| Formula | Space group | System | Functional | Result | observed |
|---|---|---|---|---|---|
| Al₄WTi | Amm2 | (010) surface plane, thickness t = 9.6 Å | DFT-PBE | density of states within about 0.2 eV of the Fermi level 0.665 states/eV per atom | - |
| rock-salt KCl | Fm-3m | (001) surface, 12.5 Å film | DFT-HSE06 | electron affinity 0.98 eV | KCl (Fm-3m): electron affinity = 0.4 eV |
| C | Fd3̄m | Cᵢ⁰, 32 atoms/cell | DFT-PBE | net spin moment of the cell 2 μB; largest spin moment on one atom 0.249 μB | - |
| RbBr | Pm-3m | (110) surface, 16.8 Å film | PBE+D3(BJ) | ionization energy 5.24 eV | - |